First-principles data

With ωB97M-V//r²SCAN+rVV10, we obtain for the reaction OctPO3H2* → OctPO3H2 at a full inhibitor layer of octylphosphonic acid (bound by OctPO3H2 + OH* → PC8H17O3* + H* + H2O; 5.0 per nm²) on amorphous HfO2 with 6.7 OH per nm² (1.19 nm² cell) (remark: r2SCAN+rVV10 missed its lab check on layers' densities and losses; from a constrained structure, not a true saddle; one patch of a glass that a learned potential made) an activation energy barrier of 0.49 eV.

Calculations on tetrakis(dimethylamido)hafnium adsorbed on a full inhibitor layer of octylphosphonic acid (bound by OctPO3H2 → PC8H18O3* + ½ H2; 5.4 per nm²) on bare W(110) surface (in-plane cell area 1.48 nm²) with r²SCAN+rVV10 (remark: not checked against measurements) yield a molecular ΔE<sub>ads</sub> (negative for binding) of -0.60 eV.

Calculations on the reaction Si-H* + Mo(NtBu)2(NMe2)2 → Si-NMe2* + MoH(NtBu)2(NMe2) (Mo(NtBu)2(NMe2)2 = bis(tert-butylimido)bis(dimethylamido)molybdenum) on Si(100) (2×1) reconstructed surface with every dimer atom capped by one H (in-plane cell area 2.36 nm²) with r²SCAN+rVV10 yield a d<sub>TS</sub>(Si–N) of the bond formed in the reaction of 2.58 angstrom, a d<sub>TS</sub>(Mo–H) of the bond formed in the reaction of 2.58 angstrom, a d<sub>TS</sub>(Si–H) of the bond cleaved in the reaction of 1.50 angstrom and a lower bound on the magnitude of the imaginary vibrational frequency at the transition state of 92 cm-1.

With transition-state theory on optB88-vdW//r²SCAN+rVV10, we obtain for the reaction O-[C3H9Si]* + TiCl4 → O-TiCl3* + [C3H9Si]Cl at a full inhibitor layer of (dimethylamino)trimethylsilane (bound by SiMe3(NMe2) + H* → SiC3H9* + C2H7N; 3.4 per nm²), less one molecule per cell, on amorphous TiO2 with 4.1 OH per nm² (1.46 nm² cell, gas at 10 Pa) (remark: not checked against measurements; one patch of a glass that a learned potential made; with estimated vibrations) a log10[k(250 °C)/s⁻¹] for the adsorbed precursor state reacting of 1.0.

Calculations on the reaction CCTBA → Co2(CO)5(C6H10)* + CO* (CCTBA = dicobalt hexacarbonyl tert-butylacetylene) on bare Co(0001) surface (in-plane cell area 1.47 nm²) with RPBE//r²SCAN+rVV10 (remark: not checked against measurements) yield a ΔE, separated reactants → adsorbed products of -0.61 eV.

Calculations on bis(acetylacetonato)dicarbonylruthenium adsorbed on bare Pt(111) surface (in-plane cell area 1.67 nm²) with transition-state theory on rev-vdW-DF2//r²SCAN+rVV10 (remark: this method missed its lab check on desorption; its electronic state is in doubt; the adsorbed molecule has a nearly broken bond) yield a molecular desorption activation energy from the local Arrhenius slope at 250 °C of 2.30 eV, a log10 of the molecular desorption rate constant in s⁻¹ at 150 °C of -6.3, a log10 of the molecular desorption rate constant in s⁻¹ at 250 °C of -1.0, a log10 of the molecular desorption rate constant in s⁻¹ at 350 °C of 2.5 and a log10 of the molecular desorption rate constant in s⁻¹ at 450 °C of 5.1.

With optB88-vdW//r²SCAN+rVV10, we obtain for the reaction ZrCl4 → ZrCl3* + Cl* at a full inhibitor layer of aniline (bound by aniline → C6H6N* + ½ H2; 4.5 per nm²) on bare TiN(100) (1.78 nm² cell) (remark: not checked against measurements; other bonds change too; the inhibitors move aside, over an unknown barrier; the top may be a constrained point on the way into the layer) an E<sub>TS</sub> − E(separated reactants) of 1.16 eV and an increase in TS energy caused by the inhibitor, relative to the uninhibited surface, each at its best site of 3.30 eV.

Calculations on the reaction Si(OH)(OtBu)3 → C12H27O4Si* + H* (by O-H scission; Si(OH)(OtBu)3 = tris(tert-butoxy)(hydroxy)silane) on bare Cu(111) surface (in-plane cell area 1.48 nm²) with RPBE//r²SCAN+rVV10 (remark: not checked against measurements) yield an energy change from isolated reactants to adsorbed products, surface annealed of 1.29 eV.

Calculations on the reaction MoO2Cl2 → MoO2Cl* + Cl* at a full inhibitor layer of acetylacetone (enol) (bound by Hacac + OH* → C5H7O2* + H2O; 2.8 per nm²) on w-CoO(0001) with a bridging OH density of 5.7 × 10¹⁴ cm⁻² (Co native oxide model) (in-plane cell area 1.40 nm²) with optB88-vdW//r²SCAN+rVV10 (remark: not checked against measurements; this method nearly closes the oxide's gap) yield a ΔE, separated reactants → adsorbed products of -2.14 eV.

Calculations on H2 adsorbed on hydroxylated monoclinic ZrO2(-111), with 4.5 bridging OH per nm², carrying the product of Ru(chd)(CO)3 → Ru(chd)(CO)2* + CO (1.33 nm² cell) with transition-state theory on ωB97M-V//r²SCAN+rVV10 (remark: not checked against measurements) yield a molecular desorption activation energy from the local Arrhenius slope at 250 °C of 0.04 eV, a log10 of the molecular desorption rate constant in s⁻¹ at 150 °C of 12.6, a log10 of the molecular desorption rate constant in s⁻¹ at 250 °C of 12.8, a log10 of the molecular desorption rate constant in s⁻¹ at 350 °C of 12.8 and a log10 of the molecular desorption rate constant in s⁻¹ at 450 °C of 12.8.

Calculations on the reaction N-H* + Mn(iPr-amd)2 → N-Mn(iPr-amd)* + HiPr-amd (Mn(iPr-amd)2 = bis(N,N'-diisopropylacetamidinato)manganese) on a-Si<sub>3</sub>N<sub>4</sub> with 4.3 NH<sub>2</sub>/nm² and 4.3 NH/nm² (in-plane cell area 2.33 nm²) with ωB97M-V//r²SCAN+rVV10 (remark: r2SCAN+rVV10 missed its lab check on barriers; a higher saddle may lie on the way; its edge-sharing tetrahedra may be unusually reactive; one patch of a glass that a learned potential made; the adsorbed molecule has a nearly broken bond; the slab has a lower form) yield an activation barrier from the adsorbed state of 0.37 eV.

With transition-state theory on rev-vdW-DF2//r²SCAN+rVV10, we obtain for the reaction C6H11O* + H2O → C6H12O + OH* at a full inhibitor layer of 3-hexyne (bound by hexyne + H* → C6H11*; 2.7 per nm²) on W native oxide, modeled as a-WO<sub>3</sub> with 4.1 OH/nm² (10 Pa gas pressure, 1.46 nm² cell) (remark: r2SCAN+rVV10 missed its lab check on layers' densities and losses; one patch of a glass that a learned potential made) a k<sub>B</sub> T² d ln k/dT for the reaction from the adsorbed state at 250 °C of 1.43 eV, a log10[k(250 °C)/s⁻¹] for the adsorbed precursor state reacting of -2.7, a lg(k<sub>rev</sub>/s⁻¹), T = 250 °C of 2.5 and a log10 γ (γ = reaction probability per collision) at 250 °C of -15.4.

With transition-state theory on optB88-vdW//r²SCAN+rVV10, we obtain for the reaction O-H* + Hf(MeCp)2Me(OMe) → O-Hf(MeCp)2Me* + MeOH (Hf(MeCp)2Me(OMe) = methoxo(methyl)bis(methylcyclopentadienyl)hafnium) on amorphous InGaZnO<sub>4</sub> with 6.9 OH per 100 Å² of surface (10 Pa gas pressure, 1.16 nm² cell) (remark: not checked against measurements; one patch of a glass that a learned potential made; the slab has a lower form; with estimated vibrations) a k<sub>B</sub> T² d ln k<sub>des</sub>/dT for the gaseous product at 250 °C of 1.03 eV and a log10 k<sub>des</sub> (k<sub>des</sub> in s⁻¹) for the gaseous product at 250 °C of 7.2.

With r²SCAN+rVV10, we obtain for the reaction Ru(acac)(CO)2* + H2 → RuH(CO)2* + Hacac on amorphous MoO3 with 4.1 OH per nm² (a model of molybdenum's native oxide), carrying the product of O-H* + Ru(acac)2(CO)2 → O-Ru(acac)(CO)2* + Hacac (in-plane cell area 1.46 nm²) (remark: one patch of a glass that a learned potential made; the precursor's own reaction is doubtful) a zero-point correction to the activation energy measured from the separated reactants of 0.06 eV.

Calculations on methoxo(methyl)bis(methylcyclopentadienyl)hafnium adsorbed on amorphous Si2N2O with 1.7 NH2, 3.4 OH and 3.4 NH per nm² (1.18 nm² cell, gas at 10 Pa) with transition-state theory on ωB97M-V//r²SCAN+rVV10 (remark: not checked against measurements; one patch of a glass that a learned potential made; the slab has a lower form) yield a lg θ<sub>eq</sub> for molecular adsorption at 250 °C, with no reactions considered of -3.7.

With optB88-vdW//r²SCAN+rVV10, we obtain for the reaction MoO2Br2 → MoOBr2* + O* at a full inhibitor layer of butanethiol (bound by BuSH → C4H9S* + ½ H2; 5.9 per nm²) on bare Mo(110) surface (in-plane cell area 1.54 nm²) (remark: not checked against measurements; the inhibitors move aside, over an unknown barrier) a ΔE, separated reactants → adsorbed products of -1.68 eV.

With HSE06-D3(BJ)//r²SCAN+rVV10, we obtain for the reaction Ge-H* + GeCl4 → Ge-Cl* + GeHCl3 on Si0.5Ge0.5(100)-(2×1), with one H on each dimer atom (1.22 nm² cell) (remark: r2SCAN+rVV10 missed its lab check on barriers; a lower path may exist; one random arrangement of the alloy) an activation barrier from the adsorbed state of 1.20 eV and an E<sub>TS</sub> − E(separated reactants) of 0.68 eV.

Calculations on the initial uptake of bis(cyclopentadienyl)ruthenium with no inhibitor on W(110)(2×1)-O with O at θ = 0.5 in threefold hollows compared to a-SiO<sub>2</sub> with 4.1 OH per nm² (precursor supplied at 10 Pa) with transition-state theory on rev-vdW-DF2//r²SCAN+rVV10 (no better than guessing on published processes) (remark: this method missed its lab check on sticking probabilities; first steps on ideal surfaces, not a film's selectivity; one patch of a glass that a learned potential made; the slab has a lower form; this approach missed its lab check on selectivity; uptake on O-covered W may be too high) yield a log10 rate ratio of uptake, O-covered W versus SiO<sub>2</sub>, at 250 °C of 10.4 and a log10 rate ratio of uptake, O-covered W versus SiO<sub>2</sub>, at 350 °C of 8.0.

With transition-state theory on r²SCAN+rVV10, we obtain for the reaction O-H* + HfCl4 → O-HfCl3* + HCl at a full inhibitor layer of bis(dimethylamino)dimethylsilane (bound by SiMe2(NMe2)2 + H* → SiC4H12N* + C2H7N; 1.4 per nm²), less one molecule per cell, on native copper oxide modeled as Cu<sub>2</sub>O(100) with 5.6 bridging OH nm⁻² (10 Pa gas pressure, 1.43 nm² cell) (remark: not checked against measurements; from a constrained structure, not a true saddle; the true top may be higher; with estimated vibrations) a lg(r<sub>net</sub> / s⁻¹) per site, competing pathways excluded, T = 150 °C of 4.1, a lg(r<sub>net</sub> / s⁻¹) per site, competing pathways excluded, T = 250 °C of 4.1 and a lg(r<sub>net</sub> / s⁻¹) per site, competing pathways excluded, T = 350 °C of 4.1.

With r²SCAN+rVV10, we obtain for the reaction SiH2(NEt2)2 → SiH(NEt2)2* + H* (SiH2(NEt2)2 = bis(diethylamino)silane) at a full inhibitor layer of butanethiol (bound by BuSH → C4H9S* + ½ H2; 5.7 per nm²), less one molecule per cell, on bare Ru(0001) (1.57 nm² cell) (remark: not checked against measurements; an unconfirmed saddle) an E<sub>TS</sub> − E(separated reactants) of 0.28 eV and an activation barrier from the adsorbed state of 0.91 eV.

Calculations on MoCl5 adsorbed on a full inhibitor layer of aniline (bound by aniline → C6H6N* + H*; 3.6 per nm²) on CoSi<sub>2</sub>(111) terminating in a Si-Co-Si sandwich layer, without adsorbates (in-plane cell area 1.10 nm²) with r²SCAN+rVV10 (remark: not checked against measurements; the adsorbed precursor is ionized, so this holds only at about one per cell) yield a molecular ΔE<sub>ads</sub> (negative for binding) of -1.17 eV.

Calculations on H2 adsorbed on a full inhibitor layer of bis(dimethylamino)dimethylsilane (bound by SiMe2(NMe2)2 + H* → SiC4H12N* + C2H7N; 1.9 per nm²) on disordered RuO<sub>2</sub> adlayer on Ru(0001) with surface OH coverage of 3.8 per nm² (model of native RuOx on Ru) (in-plane cell area 1.57 nm²) with r²SCAN+rVV10 (remark: this method missed its lab check on layers' densities and losses; one patch of a glass that a learned potential made; the reference surface relaxed to a lower form) yield a molecular ΔE<sub>ads</sub> (negative for binding) of -0.06 eV.

Calculations on the reaction Ru(dmpd)2 → Ru(dmpd)* + dmpd* (Ru(dmpd)2 = bis(2,4-dimethylpentadienyl)ruthenium) on amorphous Al<sub>2</sub>O<sub>3</sub> with 7.2 OH per 100 Å² of surface (in-plane cell area 2.22 nm²) with HSE06-D3(BJ)//r²SCAN+rVV10 (remark: r2SCAN+rVV10 missed its lab check on barriers; a higher saddle may lie on the way; an approximate top, which may be no true saddle; one patch of a glass that a learned potential made; other bonds change too; the slab has a lower form) yield an activation barrier from the adsorbed state of 2.83 eV and an E<sub>TS</sub> − E(separated reactants) of 1.54 eV.